Compound & Space group & System & experimental value & Functional & Result \\
\hline
Ti-Be-Ga compound TiBeGa & #194 & (10$\bar{1}$4) surface & - & r²SCAN & E$_{vac}$ − E$_F$ 4.28 eV \\
TiCoIr6 & Fm-3m & - & - & r²SCAN & enthalpy of formation -0.34 eV/atom \\
thorium zirconium nitride ThZr$_2$N$_4$ & #63 & - & - & HSE06 & enthalpy of formation -1.72 eV/atom \\
Sn6Ge16IrSbO48 & P1, #1 & - & - & r2SCANh & volume per atom 13.0 A^3/atom \\
Ti-W-Pb compound Ti$_2$WPb & #129 & - & - & PBEsol & magnetization M 0.00 μB/atom \\
Tl4WO5 & P4/n & - & - & r²SCAN & crystallographic density D$_x$ 9.84 g cm⁻³; atomisation energy per atom 4.49 eV/atom \\
BaMo4N6 & Pmm2 & - & - & r²SCAN & magnetization M 0.00 μB/atom \\
potassium magnesium mercury iodide K$_{24}$Mg$_3$HgI$_{32}$ & #221 & - & - & HSE06 & calculated bandgap energy 2.97 eV \\
platinum silicide Pt$_4$Si$_7$ & #227 & - & - & PBEsol & shear modulus 25 GPa; modulus of elasticity in tension 73 GPa \\
KCrO$_3$F (potassium fluorotrioxochromate(VI)) & #1 & - & KCrO3F (tetragonal, I41/a): density = 2.66 g/cm³ (single crystal) & r²SCAN & crystallographic density D$_x$ 2.73 g cm⁻³; decomposition energy (negative if stable) -2 meV atom⁻¹; atomisation energy per atom 4.48 eV/atom \\
NaLa$_{12}$Sn$_2$VO$_{24}$ & #148 & - & - & r²SCAN & crystallographic density D$_x$ 5.83 g cm⁻³; decomposition energy (negative if stable) 79 meV atom⁻¹; atomisation energy per atom 6.45 eV/atom \\
Ca7Cu8MgN8 & I-4m2 & - & - & r²SCAN & enthalpy of formation -0.61 eV/atom \\